{"compound": "tetragonal GaZnPdRh", "space_group": "P4mm, No. 99", "system": "(110) face, 12.9 Å film", "method": "HSE12", "calculated VBM–CBM gap [eV]": 0.0}
{"compound": "hexagonal Nb2TiN3", "space_group": "P-6m2, No. 187", "system": "(11-20) face, 8.7 Å film", "method": "r²SCAN+D3(BJ)+SOC", "calculated VBM–CBM gap [eV]": 0.0}
{"compound": "tetragonal Ir2LaGeSi", "space_group": "I4mm, No. 107", "system": "(100) face, 8.3 Å film", "method": "r²SCAN+SOC", "calculated VBM–CBM gap [eV]": 0.0}
{"compound": "monoclinic AuCa2Ge2", "space_group": "C2/m, No. 12", "system": "(010) face, 4.4 Å film", "method": "optB88-vdW", "calculated VBM–CBM gap [eV]": 0.0}
{"compound": "monoclinic Sb6S3Se2Te4", "space_group": "Cm, No. 8", "system": "2D form, 1 layer", "method": "HSE06+D3", "calculated VBM–CBM gap [eV]": 1.0}
{"compound": "KZnAsO4", "space_group": "C2", "method": "r2SCAN", "calculated VBM–CBM gap [eV]": 3.8}
{"compound": "SnSi3C", "space_group": "R3m", "system": "(11-20) surface, 5.5 Å film", "method": "r2SCAN", "calculated VBM–CBM gap [eV]": 0.0}
{"compound": "Pb5Se2Te3", "space_group": "Immm", "method": "HSE06", "calculated VBM–CBM gap [eV]": 0.9}